According to r²SCAN+rVV10, a free-standing (110) film of 6 cation layers cut from tetragonal (P42/nmc) Hf0.5Zr0.5O2 (indexed on a 3.6 × 3.6 × 5.2 Å cell, Hf and Zr in alternate planes, with 1 × (3 O replaced by 2 N) on each face per 26 Å² cell) (remark: not checked against measurements; the film left that phase as it relaxed, and what it became depends on the search) has a mean bond length of N bound to 4 cations (at the face with the lower vacuum level) of 2.19 Å, a mean Bader charge of N bound to 4 cations (at the face with the lower vacuum level) of -1.73 e, a mean bond length of O bound to 2 cations (at the face with the lower vacuum level) of 2.03 Å and a mean Bader charge of O bound to 2 cations (at the face with the lower vacuum level) of -1.29 e.